Simulation summary

We ran DD-r2SCAN on Ca_Ga–Si_Ga in GaN (gallium nitride) (net spin 1 μB at charge +1 and 0 μB at charge 0) and found that its mass-weighted displacement ΔQ between the charge states (+1/0) is 1.95 amu^½ Å and its largest displacement of an atom between the charge states (+1/0) is 0.14 Å.

We ran transition-state theory on HSE06-D3(BJ)//r2SCAN+rVV10 with a CCSD(T) cluster correction on the reaction Si-H* + SiH2Me2 → Si-SiHMe2* + H2 (ligand exchange on a hydrogen-ended surface) on H-terminated Si(100)-(2×1) with one H per dimer atom (1.18 nm² cell) (remark: not checked against measurements) and found that its log10 of the rate of crossing the barrier in s⁻¹ (from the gas at 1 Torr, per free site, 100 °C) is -28.7, its log10 of the rate of crossing the barrier in s⁻¹ (from the gas at 1 Torr, per free site, 200 °C) is -22.1, its log10 of the rate of crossing the barrier in s⁻¹ (from the gas at 1 Torr, per free site, 300 °C) is -17.8, its log10 of the rate of crossing the barrier in s⁻¹ (from the gas at 1 Torr, per free site, 400 °C) is -14.7, its log10 of the rate constant of crossing the barrier in s⁻¹ (from the adsorbed state, 100 °C) is -22.1 and its log10 of the rate constant of crossing the barrier in s⁻¹ (from the adsorbed state, 200 °C) is -14.7.

When an Au_Ga center in Ga3AlP4 (gallium aluminum phosphide) (P-43m) (an ordered alloy) is calculated with DD-RSH-CAM, the zero phonon line (hole capture at charge -2) is 1.25 eV, the relaxation energy (hole capture at charge -2) is 0.18 eV, the mean phonon energy (hole capture at charge -2) is 31 meV, the lower bound on the Huang Rhys factor (hole capture at charge -2) is 5.9, the classical barrier to nonradiative capture (hole capture at charge -2) is 1.54 eV and the emission peak if radiative (hole capture at charge -2) is 1.06 eV.

When P63mc AlN containing 1.3×10²¹ cm⁻³ of Te_N substitutional defects (2.78% of N sites) (periodic array of neutral dopants, at the undoped r2SCAN lattice, site symmetry m, no spin-orbit coupling) is calculated with HSE06 on r2SCAN geometries (remark: not checked against measurements), the shift on doping of the lowest level into which the conduction band edge splits (majority spin) is -1.764 eV, the spectral weight of the lowest level into which the conduction band edge splits (majority spin) is 13 %, the shift on doping of the second-lowest level into which the conduction band edge splits (majority spin) is -0.011 eV, the spectral weight of the second-lowest level into which the conduction band edge splits (majority spin) is 66 %, the shift on doping of the third-lowest level into which the conduction band edge splits (majority spin) is 0.839 eV and the spectral weight of the third-lowest level into which the conduction band edge splits (majority spin) is 7 %.

We ran r2SCAN+rVV10 on rock salt-type AlN:Be,Sn (16.7% Be, 16.7% Sn, relative to all cations) (stress-free, one quasi-random Al32Be8Sn8N48 cell) and found that its mean Bader charge of Al is 2.54 e, its mean Bader charge of Sn is 2.27 e, its mean Bader charge of Be is 1.74 e and its mean Bader charge of N is -2.36 e.

When an isolated Br atom on free-standing pristine single-layer 1H-MoS2 is calculated with HSE06-D3(BJ) on r2SCAN+rVV10 geometries (remark: r2SCAN+rVV10 missed the one such barrier measured; bonds of the sheet break open; new bonds form within the sheet; the top may be in a higher spin state; the atom probably desorbs more easily than it passes; partly strain, at r2SCAN+rVV10's lattice constant), the barrier to pass through the sheet from where it lands is 8.21 eV.

When an O atom (bonded to 3 In and 1 Zn; 3.35 Å from the defect) at an O vacancy (charge +2; the missing O was bonded to 4 In; nearest metals In at 2.1 Å, In at 2.4 Å, In at 2.6 Å, In at 3.1 Å and In at 3.1 Å) in indium zinc oxide (amorphous, 5 In per 1 Zn) is calculated with DFT-r2SCAN (remark: such values missed their lab check; a learned potential made the glass), the quadrupole coupling C_Q of ¹⁷O is -1.85 MHz and the field-gradient asymmetry η is 0.54.

We ran r2SCAN on r2SCAN+rVV10 geometries on an N atom (bonded to 3 Si) of intact adsorbed trisilylamine on clean (001) face of HfO2 in the monoclinic phase (coverage 0.95 per nm²) (remark: the surface is metastable, as it has a lower form; at best metastable, as a reacted form is lower; a bond of the surface opens) and found that its Bader charge of N (ground state) is -2.30 e, its Bader charge of N (with the core hole, counting its charge) is -1.72 e and its adsorbate's gain of Bader electrons with the core hole (which overstates the charge transfer) is 0.18.

When a Si atom (bonded to 2 O at 1.64 to 1.67 Å, 1 C at 1.94 Å and 1 Si at 2.50 Å; 1.4 Å from the defect's centre; 1.3 Å into the amorphous SiO2 from the interface at the C face (000-1) of 4H-SiC) at an O vacancy (charge 0; 1.7 Å into the amorphous SiO2 from the interface at the C face (000-1) of 4H-SiC) in a stack of polar-face SiO2/4H-SiC interface model 3 is calculated with DFT-HSE06 (remark: one small model of the interface), the intrinsic-atomic-orbital (IAO) charge of Si (ground state) is 1.21 e.

We ran HSE06 ΔSCF on r2SCAN+rVV10 geometries on an O atom (in C4H10AlO; bonded to C and Al, and to Zn of the surface) of the adsorbed product of the step AlMe2(OiPr) → AlMe(OiPr)* + Me* on pristine wurtzite ZnO(10-10) (coverage 0.75 per nm²) (remark: its lab check passed, but had no case like this; the product may have lower forms) and found that its core-level O 1s binding energy (from the vacuum level of the adsorbate-free surface, calibrated to one measured line) is 536.80 eV and its core-level O 1s binding-energy shift (relative to the substrate's own line) is 1.43 eV.

We ran r2SCAN+rVV10 on the band of the C-C stretch of CH bonded to two C (mixed with the bend of CH bonded to two C and Co; the highest in wavenumber of 4 such; 2 modes per cell) at the reacting site after the step aniline → NHPh* + H* (aniline dissociates at a bond to H) on bare cobalt (0001) substrate (0.8 nm² cell) (remark: not checked against measurements; the product may have lower forms) and found that its infrared intensity (per cell, field normal to the surface) is 1.2 km/mol.

When bond scission in AlH(CH3)2* yielding Al(CH3)2* + H* on Al-terminated Al3Ta(110) after adsorption of an additional 17.2 Al atoms nm⁻² (1.4 nm² cell) is calculated with rev-vdW-DF2 (remark: this method puts whole depositions too far uphill), the reaction energy (each species adsorbed separately) is 0.04 eV.

When a Mo_i center in 4H-SiC (4H polytype, charge +2, spin 1, about Cs symmetry, nucleus: Si with 4 C at 1.86 to 1.88 Å, 3.97 Å from the atom with the most spin) is calculated with PBEsol on HSE06 geometries (remark: the ground state is unsure), the net spin on the atom (in its Voronoi cell) is 0.013 electrons.

When an O atom (neighbours Ga at 1.93 Å (which has 5 O), Ga at 1.99 Å (5 O), In at 2.26 Å (6 O), In at 2.27 Å (6 O); 1.67 Å from the defect) at an O vacancy (charge +2; the missing O was bonded to 3 Ga; nearest metals Ga at 1.6 Å, Ga at 2.1 Å, Ga at 2.7 Å, Ga at 2.7 Å and In at 3.2 Å) in amorphous InGaZnO4 generated with a cooling rate of 3 K/ps is calculated with r2SCAN ΔSCF (remark: not checked against measurements; a learned potential made the glass; includes a lasting rearrangement of the glass; without the cell's charged background, about 0.2 eV higher per unit of positive charge), the core-level O 1s binding-energy shift (relative to its element's mean in the defect-free film) is 0.01 eV.

When the reaction Mg* + F* + CF3COOH(g) → Mg(CF3COO)* + HF(g) at a top Mg atom (originally bonded to 5 F) on MgF2(110) (1.58 nm² cell) is calculated with rev-vdW-DF2//r2SCAN+rVV10 (remark: not checked against measurements), the reaction energy of the ligand's uptake is -0.35 eV.

We ran LAK on r2SCAN geometries on Pmc21 MgZnO2 doped with 2.6×10^21 cm^-3 In on Mg sites (12.5% substitution) (ordered alloy, periodic array of neutral dopants, at the undoped r2SCAN lattice, no spin-orbit coupling) (remark: the same calculation in HSE06 missed its lab check; the Fermi level is uncertain) and found that its Fermi level above the valence band edge is 3.829 eV and its rise of the absorption edge is 1.000 eV.